Compound  Space group  Case  Functional  Remark  Result
IrCo2AgAl4  R-3m  -  SevenNet-l3i5 (machine-learned potential)  -  volume 13.3 Å³ per atom
Cd$_2$ZnTe$_3$  Cc, #9  S$_{\mathrm{Te}}$ defect (site 2 of 3), sublattice concentration 1/18  DD-PBE0  -  computed widest gap in the density of states around E$_F$ 1.576 eV; computed gap between the highest occupied and lowest unoccupied levels 1.576 eV
Mg$_5$Pt$_6$Al  Immm, #71  -  r2SCAN+SOC  doubtful: it includes the strain energy of another functional's geometry  E$_f$ -0.92 eV per atom
Au$_4$Ag$_3$In$_2$  -  thin film exposing the (001) face, thickness ≈ 8 Å, indices referred to the ordered cell  SG4  -  electron work function 4.27 eV